Computed values

With GGA-PBEsol, we obtain for LuMgTi4Co6 in I4/mmm a lowest optical phonon at the zone centre (negative if imaginary) of 89.83 cm⁻¹.

Calculations on SSbYZn in R-3m with PET-OMAD-S+D3(BJ) (machine-learned potential) yield a lowest optical phonon at the zone centre (negative if imaginary) of 26.46 cm⁻¹.

With r²SCAN, we obtain for Co$_{2}$Fe$_{3}$ in C2/m (+1.2% biaxial strain parallel to (001)) a lowest optical phonon at the zone centre (negative if imaginary) of 165.7 cm⁻¹.

With PET-OMat-S (machine-learned potential), we obtain for BIn$_{3}$P$_{3}$Sb in Amm2 a lowest optical phonon at the zone centre (negative if imaginary) of 51.76 cm⁻¹.

Calculations on Ge$_{2}$O$_{7}$ScY in C2 with r²SCAN yield a lowest optical phonon at the zone centre (negative if imaginary) of 91.56 cm⁻¹, a mean electronic relative permittivity of 3.468 and a long-wavelength refractive index (mean over directions) of 1.862.

With r²SCAN, we obtain for GaIn$_{2}$N$_{4}$Y in Pm a lowest optical phonon at the zone centre (negative if imaginary) of 85.44 cm⁻¹.

Calculations on CuTa$_{2}$W$_{2}$ in I4/mmm with r²SCAN yield a lowest optical phonon at the zone centre (negative if imaginary) of 100.9 cm⁻¹.

Calculations on Fe$_{2}$RhV in I4/mmm with MACE-MPA-0 (machine-learned potential) yield a lowest optical phonon at the zone centre (negative if imaginary) of 133.2 cm⁻¹.